{"compound": "Mo2PtNi", "space_group": "P4/mmm", "method": "r2SCAN meta-GGA", "mean atomic volume [Å3/atom]": 14}
{"compound": "Al₂Bi₂BaO₇", "space_group": "R32, #155", "system": "(0001) in-plane biaxial strain of +1.5%", "method": "MACE-MPA-0 (machine-learned potential)", "mean atomic volume [Å3/atom]": 19}
{"compound": "AlWTaTi", "space_group": "Pmmm, #47", "method": "DFT-LDA", "mean atomic volume [Å3/atom]": 16}
{"compound": "VSe₂", "space_group": "Pbca, #61", "method": "MACE-MPA-0 (machine-learned potential)", "mean atomic volume [Å3/atom]": 19}
{"compound": "RuGe2", "space_group": "C2/m", "system": "+0.5% uniaxial strain along [100]", "method": "DFT (PBEsol)", "mean atomic volume [Å3/atom]": 15}
{"compound": "InLiMg₂Se₄", "space_group": "Cm, #8", "method": "DFT (PBEsol)", "mean atomic volume [Å3/atom]": 26}
{"compound": "Nb₂MgB₆", "space_group": "P6/mmm, #191", "method": "BEEF-vdW", "mean atomic volume [Å3/atom]": 9}
{"compound": "Al5P3AsSb", "space_group": "R3m", "method": "DFT (PBEsol)", "mean atomic volume [Å3/atom]": 23}